Computed values

Calculations on chalcopyrite InCuS₂ with r2SCAN+D4 yield a frequency of the highest optical mode at Γ with LO–TO splitting of 344 cm^-1. Experiment gives CdSe (P63mc) a zone-centre LO phonon of 207.25 cm⁻¹ (single crystal, A1 or E1 not distinguished, Raman scattering). With r2SCAN+rVV10, we obtain for cadmoselite (CdSe) a frequency of the highest optical mode at Γ with LO–TO splitting of 206 cm^-1. In the lab, NaBr (Fm-3m) shows a zone-centre LO phonon of 209 cm⁻¹ (infrared reflectivity oscillator fit). With r2SCAN+rVV10, we obtain for rock-salt NaBr in Fm-3m a frequency of the highest optical mode at Γ with LO–TO splitting of 214 cm^-1 and a long-wavelength LO phonon frequency ω_LO of 214 cm^-1. With r2SCANh, we obtain for geikielite (TiMgO₃) in R3̄, No. 148 a frequency of the highest optical mode at Γ with LO–TO splitting of 834 cm^-1. With HSE06, we obtain for Be in P63/mmc (remark: the same as without the splitting, since it has no polar mode) a frequency of the highest optical mode at Γ with LO–TO splitting of 710 cm^-1. With r2SCAN+D4, we obtain for Ca12Al14O33 in I-4 a frequency of the highest optical mode at Γ with LO–TO splitting of 941 cm^-1. With PBE+D3, we obtain for zircon-type HoPO₄ a frequency of the highest optical mode at Γ with LO–TO splitting of 1154 cm^-1. Calculations on K2SO4 in Pnma with r2SCAN yield a frequency of the highest optical mode at Γ with LO–TO splitting of 1189 cm^-1. As measured, InP (F-43m) has a zone-centre LO phonon of 351 cm⁻¹ (ZnS structure, infrared reflectivity oscillator fit) and a zone-centre TO phonon of 303.3 cm⁻¹ (zincblende, 300 K). Calculations on zinc-blende InP in F-43m with PBEsol, harmonic, on the crystal relaxed again in that yield a frequency of the highest optical mode at Γ with LO–TO splitting of 331 cm^-1 and a TO phonon frequency at Γ of 296 cm^-1. With PBEsol, harmonic, on the crystal relaxed again in that, we obtain for rutile SnO2 in P42/mnm a frequency of the highest optical mode at Γ with LO–TO splitting of 733 cm^-1. Measurements on BP (F-43m) find a zone-centre LO phonon of 829 cm⁻¹ (zincblende). Calculations on zinc-blende BP with revPBE+D3 yield a frequency of the highest optical mode at Γ with LO–TO splitting of 845 cm^-1 and a long-wavelength LO phonon frequency ω_LO of 845 cm^-1. With HSE06+D3, we obtain for Al₂MgO₄ spinel in Fd3̄m, No. 227 a frequency of the highest optical mode at Γ with LO–TO splitting of 879 cm^-1. Calculations on monoclinic GaTe with PBEsol yield a frequency of the highest optical mode at Γ with LO–TO splitting of 278 cm^-1. Experimentally, SiC (F-43m) has a zone-centre LO phonon of 972 cm⁻¹ (3C, bulk value). Calculations on 3C-SiC in F4̄3m, No. 216 with PBE0 yield a frequency of the highest optical mode at Γ with LO–TO splitting of 998 cm^-1 and a long-wavelength LO phonon frequency ω_LO of 998 cm^-1. Calculations on tetragonal ZnF₂ with HSE06 yield a frequency of the highest optical mode at Γ with LO–TO splitting of 511 cm^-1. Calculations on hexagonal CuS with BEEF-vdW (remark: the same as without the splitting, since it is a metal in BEEF-vdW) yield a frequency of the highest optical mode at Γ with LO–TO splitting of 431 cm^-1.